Simulation summary

rev-vdW-DF2//r²SCAN+rVV10 run on 2×1-reconstructed Si(001), otherwise Br-terminated, reaction Ge2H6(g) → GeH3* + GeH3* (dissociative adsorption) at the two atoms of one dimer (bare Si and bare Si), 2.36 nm² surface cell (remark: r2SCAN+rVV10 missed its lab check on barriers; a lower path may exist) finished: activation energy from the adsorbed state = 0.64 eV, ΔE‡ measured from the infinitely separated reactants = -0.08 eV, reverse barrier height Eb,rev = 2.17 eV, overall kinetic barrier (largest cumulative energy climb between any state and a later one) = 0.64 eV
r²SCAN+rVV10 run on clean TiN(100), reaction [C2H6N]* + MoCp2H2 → H* + [C2H6N]MoH(C5H5)2 (MoCp2H2 = bis(cyclopentadienyl)dihydridomolybdenum) at a full inhibitor layer of bis(dimethylamino)dimethylsilane (bound by SiMe2(NMe2)2 → SiC4H12N* + C2H6N*; 1.1 per nm²), 1.78 nm² supercell (remark: not checked against measurements; from a constrained structure, not a true saddle; its electronic state is in doubt; the true top may be higher) finished: activation barrier from the adsorbed state = 2.85 eV